Computed values

We ran PBE on the (100) surface of Co2NiSi6 (Immm) (5.6 Å film) (remark: doubtful: it includes the strain energy of another functional's geometry) and found that its surface energy γ is 1.65 J/m^2. We ran optB88-vdW on the (001) Mo2WSi6 surface (C222) (19.7 Å thick film) (remark: doubtful: it includes the strain energy of another functional's geometry) and found that its surface energy γ is 2.03 J/m^2.